compound & symmetry & case & method & result \\
\hline
hexagonal GaInO$_{3}$ & - & under uniaxial strain of -2.25% in the [11-20] direction & r2SCAN+D4 & E$_{strain}$ 3.676 meV atom⁻¹; uniaxial stress (+ tensile, − compressive) -4.624 GPa \\
Sc3CuO6 & P-1 & -1.5% biaxial strain in the (010) plane & PBEsol & E$_{strain}$ 5.283 meV atom⁻¹; mean in-plane stress σ$_{∥}$ (positive = tensile) -5.385 GPa \\
tetragonal CuHgNaSe$_{4}$Sn & I-4 & (110) plane strained biaxially by +2.4% & optPBE-vdW & E$_{strain}$ 6.440 meV atom⁻¹; mean in-plane stress σ$_{∥}$ (positive = tensile) 1.528 GPa \\
wolframite-type O$_{4}$ScTa & P2/c & (010) plane strained biaxially by +0.75% & SevenNet-0 (machine-learned potential) & E$_{strain}$ 1.209 meV atom⁻¹; mean in-plane stress σ$_{∥}$ (positive = tensile) 2.144 GPa \\
rock-salt BaO & Fm-3m & -1.2% biaxial strain in the (001) plane & PBEsol & E$_{strain}$ 2.911 meV atom⁻¹; mean in-plane stress σ$_{∥}$ (positive = tensile) -1.937 GPa \\
Sc2InAlN4 & P2/m & +3.6% uniaxial strain along [100], other dimensions held & r²SCAN & E$_{strain}$ 16.57 meV atom⁻¹; uniaxial stress (+ tensile, − compressive) 13.33 GPa \\
tetragonal Pb$_{4}$SeTe$_{3}$ & P4/mmm & (110) plane strained biaxially by +1.5% & PBEsol & E$_{strain}$ 5.627 meV atom⁻¹; mean in-plane stress σ$_{∥}$ (positive = tensile) 1.783 GPa \\
argutite (GeO$_{2}$) & - & under uniaxial strain of -2% in the [110] direction & r2SCAN-L & E$_{strain}$ 4.559 meV atom⁻¹; uniaxial stress (+ tensile, − compressive) -9.265 GPa \\
tetragonal CdHg$_{3}$Te$_{4}$ & I-42m & sheared by +2.25% between the [001] and [110] axes & PET-OMat-S (machine-learned potential) & E$_{strain}$ 1.201 meV atom⁻¹; shear stress 0.469 GPa \\
monoclinic AlBN$_{2}$ & Pm & ε$_{biax}$ = +1.5% in the (100) plane, all other strains zero & rev-vdW-DF2 & E$_{strain}$ 6.785 meV atom⁻¹; mean in-plane stress σ$_{∥}$ (positive = tensile) 7.475 GPa \\
cuprite (Cu$_{2}$O) & - & sheared by +1.5% between the [110] and [001] axes & rigid-ion Morse (force field) & E$_{strain}$ 0.180 meV atom⁻¹; shear stress 0.296 GPa \\
Mg2ZnCdTe4 & Pm & -1.2% biaxial strain in the (001) plane & OFR2 & E$_{strain}$ 2.309 meV atom⁻¹; mean in-plane stress σ$_{∥}$ (positive = tensile) -0.795 GPa \\